Computed values

Fe3CoB8 (Pm) by r²SCAN -> mass per unit volume 6.09 g/cm³, energy relative to competing phases 75 meV atom⁻¹, energy of cohesion 5.79 eV atom⁻¹, total DOS at the Fermi energy 0.23 per eV per atom
HfLi₂MgO₄ (P2/c, no. 13) by r²SCAN -> mass per unit volume 5.86 g/cm³, energy relative to competing phases 43 meV atom⁻¹, energy of cohesion 5.78 eV atom⁻¹
Ba₃BiCuO₁₈Sr₂Ti₅ (P3m1, no. 156) by r²SCAN -> mass per unit volume 6.10 g/cm³, energy of cohesion 5.99 eV atom⁻¹
SrCrF4 (I4/mcm) by r2SCAN+rVV10 -> mass per unit volume 4.14 g/cm³, energy relative to competing phases 24 meV atom⁻¹, energy of cohesion 5.05 eV atom⁻¹; vs experiment: SrCrF4 (I-4c2): density 4.11 g/cm³ (direct density measurement)